First-principles data

tetragonal CuGa3As2Te2 (space group No. 115) by r2SCAN meta-GGA → fixed-lattice dE_CBM/dT at 300 K -0.12 meV/K, ZPR_c at fixed lattice constants -13 meV, electron–phonon renormalisation of the conduction band minimum at 300 K with fixed lattice parameters -41 meV
wurtzite ZnS (space group P63mc) by r2SCAN meta-GGA → fixed-lattice dE_VBM/dT at 300 K 0.18 meV/K, ZPR_v at fixed lattice constants 52 meV, electron–phonon renormalisation of the valence band maximum at 300 K with fixed lattice parameters 88 meV
monoclinic CuAl5Se8 (space group No. 5) by r2SCAN meta-GGA → fixed-lattice dE_VBM/dT at 300 K 0.21 meV/K, ZPR_v at fixed lattice constants 62 meV, electron–phonon renormalisation of the valence band maximum at 300 K with fixed lattice parameters 103 meV
β-Ga2Se3 by r2SCAN meta-GGA → fixed-lattice dE_VBM/dT at 300 K 0.28 meV/K, ZPR_v at fixed lattice constants 46 meV, electron–phonon renormalisation of the valence band maximum at 300 K with fixed lattice parameters 108 meV
tetragonal Sc2WO6 (space group No. 136) by r2SCAN meta-GGA → fixed-lattice dE_CBM/dT at 300 K -0.07 meV/K, ZPR_c at fixed lattice constants -251 meV, electron–phonon renormalisation of the conduction band minimum at 300 K with fixed lattice parameters -253 meV
chalcopyrite AgGaSe2 by r2SCAN meta-GGA → fixed-lattice dE_CBM/dT at 300 K -0.06 meV/K, ZPR_c at fixed lattice constants -17 meV, electron–phonon renormalisation of the conduction band minimum at 300 K with fixed lattice parameters -29 meV
monoclinic HfO2 by r2SCAN meta-GGA → fixed-lattice dE_CBM/dT at 300 K -0.14 meV/K, ZPR_c at fixed lattice constants -206 meV, electron–phonon renormalisation of the conduction band minimum at 300 K with fixed lattice parameters -222 meV
cubic Ba2AlSbO6 (space group No. 225) by r2SCAN meta-GGA → fixed-lattice dE_CBM/dT at 300 K -0.12 meV/K, ZPR_c at fixed lattice constants -126 meV, electron–phonon renormalisation of the conduction band minimum at 300 K with fixed lattice parameters -138 meV
TiO2-II by r2SCAN meta-GGA → fixed-lattice dE_VBM/dT at 300 K 0.29 meV/K, ZPR_v at fixed lattice constants 229 meV, electron–phonon renormalisation of the valence band maximum at 300 K with fixed lattice parameters 263 meV
NiAs-type BaO (space group P63/mmc) by r2SCAN meta-GGA → fixed-lattice dE_VBM/dT at 300 K 0.24 meV/K, ZPR_v at fixed lattice constants 167 meV, electron–phonon renormalisation of the valence band maximum at 300 K with fixed lattice parameters 195 meV
chalcopyrite MgSnAs2 by r2SCAN meta-GGA → fixed-lattice dE_VBM/dT at 300 K 0.20 meV/K, ZPR_v at fixed lattice constants 24 meV, electron–phonon renormalisation of the valence band maximum at 300 K with fixed lattice parameters 70 meV
Mo2Se3S (space group P3m1) by r2SCAN meta-GGA → fixed-lattice dE_CBM/dT at 300 K -0.18 meV/K, ZPR_c at fixed lattice constants -29 meV, electron–phonon renormalisation of the conduction band minimum at 300 K with fixed lattice parameters -65 meV
Ag2SiS3 (space group P21/c) by r2SCAN meta-GGA → fixed-lattice dE_CBM/dT at 300 K -0.25 meV/K, ZPR_c at fixed lattice constants -51 meV, electron–phonon renormalisation of the conduction band minimum at 300 K with fixed lattice parameters -107 meV
rhombohedral In2S3 (space group No. 167) by r2SCAN meta-GGA → fixed-lattice dE_VBM/dT at 300 K 0.29 meV/K, ZPR_v at fixed lattice constants 65 meV, electron–phonon renormalisation of the valence band maximum at 300 K with fixed lattice parameters 122 meV
Cu2CdSiTe2Se2 (space group Fmm2) by r2SCAN meta-GGA → fixed-lattice dE_CBM/dT at 300 K -0.13 meV/K, ZPR_c at fixed lattice constants -18 meV, electron–phonon renormalisation of the conduction band minimum at 300 K with fixed lattice parameters -47 meV
monoclinic BeP2 (space group No. 15) by r2SCAN meta-GGA → fixed-lattice dE_VBM/dT at 300 K 0.13 meV/K, ZPR_v at fixed lattice constants 50 meV, electron–phonon renormalisation of the valence band maximum at 300 K with fixed lattice parameters 70 meV
tetragonal BeCdGe2As4 (space group No. 82) by r2SCAN meta-GGA → fixed-lattice dE_CBM/dT at 300 K -0.16 meV/K, ZPR_c at fixed lattice constants -23 meV, electron–phonon renormalisation of the conduction band minimum at 300 K with fixed lattice parameters -56 meV
monoclinic ordered Sc0.125Ga0.875N (space group No. 8) by r2SCAN meta-GGA → fixed-lattice dE_CBM/dT at 300 K -0.17 meV/K, ZPR_c at fixed lattice constants -88 meV, electron–phonon renormalisation of the conduction band minimum at 300 K with fixed lattice parameters -117 meV
YScO3 (space group Pnma) by r2SCAN meta-GGA → fixed-lattice dE_VBM/dT at 300 K 0.26 meV/K, ZPR_v at fixed lattice constants 240 meV, electron–phonon renormalisation of the valence band maximum at 300 K with fixed lattice parameters 279 meV
HfGeO4 (space group I41/a) by r2SCAN meta-GGA → fixed-lattice dE_CBM/dT at 300 K -0.29 meV/K, ZPR_c at fixed lattice constants -275 meV, electron–phonon renormalisation of the conduction band minimum at 300 K with fixed lattice parameters -315 meV
rhombohedral KHoS2 (space group No. 166) by r2SCAN meta-GGA → fixed-lattice dE_VBM/dT at 300 K 0.26 meV/K, ZPR_v at fixed lattice constants 91 meV, electron–phonon renormalisation of the valence band maximum at 300 K with fixed lattice parameters 138 meV
hafnon (HfSiO4) by r2SCAN meta-GGA → fixed-lattice dE_CBM/dT at 300 K -0.25 meV/K, ZPR_c at fixed lattice constants -307 meV, electron–phonon renormalisation of the conduction band minimum at 300 K with fixed lattice parameters -341 meV
Al11O15N (space group P1) by r2SCAN meta-GGA → fixed-lattice dE_VBM/dT at 300 K 0.38 meV/K, ZPR_v at fixed lattice constants 589 meV, electron–phonon renormalisation of the valence band maximum at 300 K with fixed lattice parameters 638 meV
Tb2SnS5 (space group Pbam) by r2SCAN meta-GGA → fixed-lattice dE_CBM/dT at 300 K -0.04 meV/K, ZPR_c at fixed lattice constants -26 meV, electron–phonon renormalisation of the conduction band minimum at 300 K with fixed lattice parameters -32 meV